At the r²SCAN level, IrCrSrP2 [I-4m2] shows a Sr 4d partial density of states at the Fermi level per eV per Sr atom of 0.22, a Cr 3d partial density of states at the Fermi level per eV per Cr atom of 0.43, an Ir 5d partial density of states at the Fermi level per eV per Ir atom of 0.44 and a P 3p partial density of states at the Fermi level per eV per P atom of 0.22.
At the r²SCAN level, Au2PtMg5 [Pbam] shows a Pt 5d partial density of states at the Fermi level per eV per Pt atom of 0.20 and an Au 5d partial density of states at the Fermi level per eV per Au atom of 0.044.
According to r²SCAN, Y6PN2S3 [C2/m] has an Y 4d partial density of states at the Fermi level per eV per Y atom of 0.47, a P 3p partial density of states at the Fermi level per eV per P atom of 0.078, a N 2p partial density of states at the Fermi level per eV per N atom of 0.052 and a S 3p partial density of states at the Fermi level per eV per S atom of 0.065.
According to r²SCAN, MoWNb [C2/m] has a Nb 4d partial density of states at the Fermi level per eV per Nb atom of 0.39, a W 5d partial density of states at the Fermi level per eV per W atom of 0.34 and a Mo 4d partial density of states at the Fermi level per eV per Mo atom of 0.36.
At the r²SCAN level, Ga6NiY [P4/mmm] shows an Y 4d partial density of states at the Fermi level per eV per Y atom of 0.30, a Ni 3d partial density of states at the Fermi level per eV per Ni atom of 0.21, a Ga 4s partial density of states at the Fermi level per eV per Ga atom of 0.056 and a Ga 4p partial density of states at the Fermi level per eV per Ga atom of 0.15.
At the r²SCAN level, neodymium monosulfide [Fm-3m] shows a Nd 5d partial density of states at the Fermi level per eV per Nd atom of 0.75 and a S 3p partial density of states at the Fermi level per eV per S atom of 0.083.
According to r²SCAN, InTb2Ge2 [P4/mbm] has a Tb 5d partial density of states at the Fermi level per eV per Tb atom of 0.52, an In 5s partial density of states at the Fermi level per eV per In atom of 0.26, an In 5p partial density of states at the Fermi level per eV per In atom of 0.21, a Ge 4s partial density of states at the Fermi level per eV per Ge atom of 0.067 and a Ge 4p partial density of states at the Fermi level per eV per Ge atom of 0.21.
At the r²SCAN level, PtRu2W [P4/mmm] shows a W 5d partial density of states at the Fermi level per eV per W atom of 0.27, a Ru 4d partial density of states at the Fermi level per eV per Ru atom of 0.52 and a Pt 5d partial density of states at the Fermi level per eV per Pt atom of 0.17.
According to r²SCAN, PdMnZr4 [P4/mcc] has a Zr 4d partial density of states at the Fermi level per eV per Zr atom of 1.02, a Mn 3d partial density of states at the Fermi level per eV per Mn atom of 0.36 and a Pd 4d partial density of states at the Fermi level per eV per Pd atom of 0.14.
At the r²SCAN level, Sc5MgIn6 [Immm] shows a Sc 3d partial density of states at the Fermi level per eV per Sc atom of 0.81, an In 5s partial density of states at the Fermi level per eV per In atom of 0.028 and an In 5p partial density of states at the Fermi level per eV per In atom of 0.21.
According to r²SCAN, Hf4C2Te [R-3m] has a Hf 5d partial density of states at the Fermi level per eV per Hf atom of 0.63, a C 2p partial density of states at the Fermi level per eV per C atom of 0.14, a Te 5s partial density of states at the Fermi level per eV per Te atom of 0.014 and a Te 5p partial density of states at the Fermi level per eV per Te atom of 0.19.
At the r²SCAN level, AlNi6Zr [P4/mmm] shows a Zr 4d partial density of states at the Fermi level per eV per Zr atom of 0.12, a Ni 3d partial density of states at the Fermi level per eV per Ni atom of 0.61 and an Al 3p partial density of states at the Fermi level per eV per Al atom of 0.072.
According to r²SCAN, Ga3PdSr [I4mm] has a Sr 4d partial density of states at the Fermi level per eV per Sr atom of 0.39, a Pd 4d partial density of states at the Fermi level per eV per Pd atom of 0.21, a Ga 4s partial density of states at the Fermi level per eV per Ga atom of 0.056 and a Ga 4p partial density of states at the Fermi level per eV per Ga atom of 0.34.
At the r²SCAN level, CuBaP [P63/mmc] shows a Ba 5d partial density of states at the Fermi level per eV per Ba atom of 0.15, a Cu 3d partial density of states at the Fermi level per eV per Cu atom of 0.042 and a P 3p partial density of states at the Fermi level per eV per P atom of 0.092.
According to r²SCAN, Rh5LaSi2 [Immm] has a La 5d partial density of states at the Fermi level per eV per La atom of 0.25, a La 4f partial density of states at the Fermi level per eV per La atom of 0.062, a Rh 4d partial density of states at the Fermi level per eV per Rh atom of 0.55 and a Si 3p partial density of states at the Fermi level per eV per Si atom of 0.18.
According to r²SCAN, LaPt2Si2 [P21/c] has a La 5d partial density of states at the Fermi level per eV per La atom of 0.59, a La 4f partial density of states at the Fermi level per eV per La atom of 0.072, a Pt 5d partial density of states at the Fermi level per eV per Pt atom of 0.20 and a Si 3p partial density of states at the Fermi level per eV per Si atom of 0.30.